{"compound": "reaction IrF6* → IrF5* + F* on Si-terminated IrSi(011) (axes b < a < c) precovered with 7.6 CH3 per nm²", "system": "1.57 nm² cell", "method": "r2SCAN+rVV10//rev-vdW-DF2", "remark": "the same calculation in rev-vdW-DF2 missed its lab check on clean surfaces' barriers; the layer rearranges into a higher form than its reference, and a lower one may exist", "E_TS − E_IS, with the adsorbed reactant as initial state [eV]": 0.08}
{"compound": "amorphous In-Ga-Zn oxide (In:Ga:Zn = 2:3:1)", "system": "In atom (bonded to 6 O; 3.65 Å from the defect) at an O vacancy holding one H (charge -1; as H on metal; the missing O was bonded to 1 In and 2 Ga; nearest metals Ga at 1.7 Å, In at 1.8 Å, Ga at 2.1 Å, Ga at 3.0 Å and Ga at 3.5 Å)", "method": "r2SCAN", "remark": "not checked against measurements; a learned potential made the glass; the structure isn't a minimum in HSE06; metals trap two of the electrons, and in HSE06 such forms are almost never as stable as charge +1; includes a lasting rearrangement of the glass; without the cell's charged background, about 0.2 eV higher per unit of positive charge; with the core hole its sign may differ", "ΔE_B(In 1s, initial state) with respect to the pristine-film In average [eV]": 0.15, "initial-state In 1s core-level binding energy shift relative to the same atom in the defect-free structure [eV]": 0.40}
{"compound": "the aqueous cleavage of the Sc-O bond of ScF2(H2O)-OSc(OH)2(H2O) (a cluster model of Sc2O3) by H2O2 (keeping its O-O bond)", "system": "3 further explicit waters, etchant at 1 mol/L, a path on which the metal first binds the new group", "method": "LC-ωPBE-D3(BJ)/SMD//B3LYP-D4", "remark": "this method missed its lab check; the metal has fewer neighbors than in many solids, so may react far more easily than its film; the metal may hold too few waters; ωB97M-V's barriers on metals are below measured ones; forms with a further bridge, which can be much lower, were left out", "maximum Gibbs energy rise from the reactants or any minimum to a later transition state at 25 °C [kJ/mol]": 43.4, "log₁₀(k_TST/s⁻¹) per bond (25 °C, [etchant] = 1 M)": 5.2}
{"compound": "MoCp2Cl2 adsorbed on Mo(110) precovered with 14.3 Zn per nm²", "system": "1.75 nm² cell", "method": "optB88-vdW//rev-vdW-DF2", "remark": "the same calculation in rev-vdW-DF2 missed its lab check on clean surfaces", "ΔE_ads (negative for stable adsorption) [eV]": -1.37}
{"compound": "single Rh impurity atom in H-free SiOC glass with 9% C", "system": "Fermi level at mid-gap", "method": "DD-PBE0 on r2SCAN geometries", "remark": "not checked against measurements; the glass is a bond-switching model; this method may prefer other sites", "stable charge state q [e]": 0.00}
{"compound": "zincblende gallium phosphide", "system": "Ga monovacancy paired with Te substituting for P, charge +1, spin 3/2, about C3v symmetry, nucleus: P with 4 Ga at 2.35 to 2.38 Å, 6.68 Å from the atom with the most spin, mean of 3 alike", "method": "PBEsol on HSE06 geometries", "remark": "the ground state is unsure; not a gapped ground state in this method; the isotropic part lacks core polarization; in a test radical the isotropic part was over 25% off the all-electron value", "isotropic ³¹P hyperfine coupling constant [MHz]": 5.88, "b(³¹P) (A∥ = a + 2b) [MHz]": 2.05}
{"compound": "the reaction MoF6* + Si* → MoF5* + SiF* on Mo/Si-terminated tetragonal MoSi2(110)", "method": "rev-vdW-DF2", "remark": "a lower path, on which other bonds change too, may exist; the barrier may be too low, as DFT didn't follow the whole path", "Mo-F bond length in the transition state (breaking bond) [Å]": 2.53, "r(F···Si) of the newly forming bond in the transition structure [Å]": 1.95, "transition-state imaginary-mode wavenumber with immobile slab atoms, sign dropped [1/cm]": 98, "net Bader charge on the adsorbate in the activated complex [e]": -0.85, "zero-point energy correction to the forward activation energy [eV]": -0.02}
{"compound": "Mo(110)–amorphous Al₂O₃–Mo(110) junction with O added at an areal density of 6.2 nm⁻²", "system": "Al atom (bonded to 4 O at 1.77 to 1.88 Å; 2.6 Å from the defect's centre; 2.5 Å into the amorphous Al2O3 from the electrode's outer plane) at H on O's site (1.0 Å outside the electrode's outer plane) in a stack", "method": "PBEsol ΔSCF on r2SCAN geometries", "remark": "atoms' shifts narrowly missed their lab check; one small model of the interface; the stack has a lower, rebuilt form; the frozen core made Al's shifts 12% off in test molecules", "change in the same atom's Al 2p binding energy on introducing the defect [eV]": -0.14, "contribution of initial-state effects to the aluminum 2p XPS shift compared with the same atom without the defect [eV]": 0.05, "core-hole screening contribution to the Al 2p shift with respect to the same atom in the absence of the defect [eV]": -0.19}
{"compound": "the third transition state in the aqueous cleavage of the Ge-Ge bond of Ge(OH)2F-GeH3 (a cluster model of germanium) by OH⁻", "system": "3 further explicit waters, etchant at 1 mol/L, associative path; at this point: Ge-O forms", "method": "ωB97M-V/SMD//B3LYP-D4", "net atomic charge of the germanium centre from intrinsic atomic orbitals [e]": 1.81, "leaving Ge atom charge (IAO) [e]": -0.38, "Wiberg bond index (WBI) for the incipient Ge–O bond": 0.07}
{"compound": "amorphous In-Ga-Zn oxide (In:Ga:Zn = 3:1:1)", "system": "O atom (bonded to 3 In at 2.08 to 2.17 Å), defect-free, quenched sample 5", "method": "r2SCAN with semicore states", "remark": "such values missed their lab check; a learned potential made the glass", "nuclear quadrupole coupling constant C_Q of ¹⁷O [MHz]": 4.99}
{"compound": "normal Si–Si bond plus one extra H atom near the interface of SiO₂ with strain-relaxed Si₀.₅Ge₀.₅(001)", "system": "0.7 Å into the Si0.5Ge0.5 from interface 2", "method": "HISS", "remark": "one site in one model; the passivant doesn't stay bonded at the defect; the same calculation in HSE06 missed its lab check", "+1/-1 CTL relative to the Si₀.₅Ge₀.₅ VBM [eV]": 0.77}
{"compound": "elementary step *SiH₃I → *SiH₃ + *I on the Ni/Si-terminated (010) facet of NiSi in the cell setting with b < a < c", "method": "harmonic transition-state theory on optB88-vdW//rev-vdW-DF2", "remark": "the same calculation in rev-vdW-DF2 missed its lab check on barriers; a pose with a barely broken bond is lower; it probably has a faster way to split", "300 °C reverse rate constant per site at unit coverages, log10(k/s⁻¹)": 6.1}
{"compound": "bixbyite indium oxide", "space_group": "Ia3̄, #206", "system": "O monovacancy paired with Hf substituting for In, on the In site with 6 O neighbours at a mean 2.19 Å, net spin 0 μB at charge +3 and 1 μB at charge +2", "method": "DD-r2SCAN", "remark": "the pair isn't bound at some charges; the host also self-traps holes; such values missed their lab check", "E_em for hole capture at q = +2 (vertical, if radiative) [eV]": 1.94}
{"compound": "bare amorphous HfO2", "system": "ligand transfer O* + CF4 → O-CF3* + F*, which hands F to a top Hf atom (originally bonded to 5 O), 1.19 nm² cell", "method": "transition-state theory on RPBE//r2SCAN+rVV10", "remark": "not checked against measurements; a lower path may exist; one patch of a glass that a learned potential made", "common logarithm of the reaction frequency per free site in s⁻¹ at 150 °C, gas supplied at 1 Torr": -21.1, "common logarithm of the reaction frequency per free site in s⁻¹ at 250 °C, gas supplied at 1 Torr": -16.6, "common logarithm of the reaction frequency per free site in s⁻¹ at 350 °C, gas supplied at 1 Torr": -13.6}
{"compound": "zinc-blende SiGe", "space_group": "F-43m", "system": "Mn on Si's site, an ordered alloy, charge -2, spin 5/2, about Td symmetry, nucleus: Ge with 3 Si at 2.37 Å and 1 Mn at 2.46 Å, 2.46 Å from the atom with the most spin, mean of 4 alike", "method": "DD-PBE0 on HSE06 geometries", "remark": "the isotropic part lacks core polarization", "isotropic component of the germanium-73 hyperfine tensor [MHz]": 4.45, "⁷³Ge dipolar hyperfine constant T (A∥ = a_iso + 2T) [MHz]": -0.06}
{"compound": "near-interface Ge dangling bond with three O back-bonds at GeO₂/Ge(001)", "system": "3.7 Å into the amorphous GeO2 from interface 2, total charge 0, reaction: Ge• + HF → Ge-F + H", "method": "r2SCAN", "remark": "one path at one site in one model; only H's modes are counted; not checked against measurements", "ZPE correction to E_a,fwd with ordinary hydrogen (protium) [eV]": -0.210, "zero-point energy of the transition state minus that of the reactant state, with deuterium [eV]": -0.149, "zero-point contribution to the barrier of the back reaction with hydrogen [eV]": 0.021, "ΔE_ZPE,rev (D) [eV]": 0.015, "zero-point energy correction to the reaction energy, with hydrogen [eV]": -0.231, "zero-point vibrational energy (ZPVE) correction to the energy of reaction, deuterium case [eV]": -0.164}
{"compound": "the gas-phase ligand exchange Al(C2H5)(CH3)Cl + Zn(C2H5)2 → Al(C2H5)2Cl + Zn(C2H5)(CH3)", "method": "transition-state theory with Eckart tunneling on PBE0-D3(BJ)//ωB97X-D3(BJ)", "remark": "not checked against measurements; overstated, as the saddle lies below the reactants", "log₁₀ of the rate coefficient in cm³ molecule⁻¹ s⁻¹ at 100 °C in the high-pressure limit": -9.8, "log₁₀ of the rate coefficient in cm³ molecule⁻¹ s⁻¹ at 200 °C in the high-pressure limit": -10.1, "log₁₀ of the rate coefficient in cm³ molecule⁻¹ s⁻¹ at 300 °C in the high-pressure limit": -11.0, "log₁₀ of the rate coefficient in cm³ molecule⁻¹ s⁻¹ at 400 °C in the high-pressure limit": -11.7}
{"compound": "gaseous Ge(hmds)", "system": "name: (bis(trimethylsilyl)amido)germanium", "method": "G0W0@ωB97X-D3(BJ)//ωB97X-D3(BJ)", "remark": "not checked against measurements", "IE of occupied level 7, numbered from the top with degenerate levels merged [eV]": 11.4, "IE of occupied level 8, numbered from the top with degenerate levels merged [eV]": 11.6, "IE of occupied level 9, numbered from the top with degenerate levels merged [eV]": 11.9, "IE of occupied level 10, numbered from the top with degenerate levels merged [eV]": 13.5, "IE of occupied level 11, numbered from the top with degenerate levels merged [eV]": 13.8, "IE of occupied level 12, numbered from the top with degenerate levels merged [eV]": 14.2}
{"compound": "zincite (zinc oxide)", "system": "Li interstitial paired with N substituting for O, charge +1, spin 1/2, about Cs symmetry, nucleus: Zn with 3 O at 1.91 to 2.08 Å, 1 N at 1.96 Å and 1 Li at 2.38 Å, 1.96 Å from the atom with the most spin, mean of 2 alike", "method": "DD-PBE0 on HSE06 geometries", "C_Q(⁶⁷Zn) [MHz]": 25.8, "atomic spin population (Voronoi partitioning) [electrons]": 0.007}
{"compound": "magnesium oxide", "space_group": "Fm3̄m, #225", "system": "Nb substituting for Mg, net spin 1 μB at charge +2 and 2 μB at charge +1", "method": "HSE06", "remark": "such energies were too low in their lab check", "vertical emission energy for recombination of a conduction band electron with the defect in charge state +2 [eV]": 1.61, "vertical photoionization energy for electron emission from charge state +1 [eV]": 4.16, "E_em for hole capture at q = +1 (vertical, if radiative) [eV]": 2.38, "vertical absorption energy for exciting a valence band electron to the defect at charge +2 [eV]": 4.93}
{"compound": "α-quartz SiO₂(101̄0) with a vicinal silanol density of 7.6 nm⁻²", "system": "etch step (*O)SiF3 + HCl(g) → *OH + SiClF3(g) (HCl breaking the last Si-O back bond; once the site has reacted with 2 HF), 1.31 nm² cell", "method": "r2SCAN+rVV10", "newly formed O–H bond distance in the product state [Å]": 0.97}
{"compound": "amorphous Ga-Zn oxide (Ga:Zn = 2:1)", "system": "Ga atom (bonded to 4 O; 2.96 Å from the defect) at an O vacancy holding one H (charge -1; as H on metal; the missing O was bonded to 2 Ga and 1 Zn; nearest metals Zn at 1.8 Å, Ga at 1.8 Å, Ga at 2.4 Å, Ga at 3.0 Å and Ga at 3.2 Å)", "method": "LAK on r2SCAN geometries", "remark": "such values missed their lab check; a learned potential made the glass; it may ionize in a larger cell; metals trap two of the electrons; the sign means little, as η is near 1", "⁷¹Ga quadrupolar coupling constant C_Q [MHz]": -18.8}
{"compound": "gaseous Te(OiPr)2", "system": "name: diisopropoxotellurium", "method": "binary-encounter-Bethe (BEB) theory on G0W0 levels//ωB97X-D3(BJ)", "remark": "not checked against measurements", "electron-impact total ionization cross section (TICS) at 50 eV [Å²]": 25.0, "electron-impact total ionization cross section (TICS) at 70 eV [Å²]": 26.3, "electron-impact total ionization cross section (TICS) at 100 eV [Å²]": 25.5, "electron-impact total ionization cross section (TICS) at 200 eV [Å²]": 20.2, "electron-impact total ionization cross section (TICS) at 500 eV [Å²]": 11.8, "electron-impact total ionization cross section (TICS) at 1000 eV [Å²]": 7.13}
{"compound": "amorphous indium gallium zinc oxide with an atomic ratio of In:Ga:Zn = 2:1:2", "system": "Zn atom (bonded to 4 O; 3.04 Å from the defect) at interstitial H (charge -1; as H on metal; nearest metals Zn at 1.6 Å, Ga at 2.9 Å, In at 3.0 Å, Zn at 3.0 Å and In at 3.5 Å)", "method": "HSE06 on r2SCAN geometries", "remark": "such values missed their lab check; a learned potential made the glass; usually not the lowest form at this charge", "zinc-67 quadrupolar coupling C_Q [MHz]": -22.3}